Calculations on N at the Σ9 (221)[1-10] symmetric tilt grain boundary in fcc Rh (1.15 solute atoms per nm²) with GGA-PBEsol (remark: the same calculation in r2SCAN missed its lab check) yield an impurity segregation energy at its preferred segregation site, relative to its preferred site in bulk rhodium (negative if bound) of -1.09 eV.